Bi at the Cu(111)/Al-terminated wurtzite AlN(0001) coincidence interface, one solute atom per 0.72 nm², matched at 13:9 surface cells, rotated by 13.9°, AlN strained by -2.2% and -2.2% by DFT (PBEsol) (remark: not checked against measurements; an idealized interface, with no sites tried inside the AlN) -> segregation energy from a substitutional site in bulk Cu (negative if bound) (most stable site) -0.76 eV
Zn at the coincidence boundary between Cu (111) and 3C-SiC (-1-1-1) terminated by C, one solute atom per 0.72 nm², matched at 13:9 surface cells, rotated by 13.9°, SiC strained by -1.4% and -1.4% by DFT (PBEsol) (remark: not checked against measurements; an idealized interface, with no sites tried inside the SiC) -> segregation energy from a substitutional site in bulk Cu (negative if bound) (most stable site) -0.06 eV
fcc Cu Σ17(410)[001] STGB with a solute W atom, one solute atom per 0.79 nm² by DFT (r2SCAN) (remark: this method missed its lab check) -> segregation energy from a substitutional site in bulk Cu (negative if bound) (most stable site) -0.70 eV
interfacial Pt in the Cu(111)/Ti-TiN(111) coincidence interface (Ti-terminated TiN), one solute atom per 0.66 nm², matched at 4:3 surface cells, rotated by 30°, TiN strained by -2.4% and -2.4% by DFT (PBEsol) (remark: not checked against measurements; an idealized interface, with no sites tried inside the TiN) -> segregation energy from a substitutional site in bulk Cu (negative if bound) (most stable site) -0.48 eV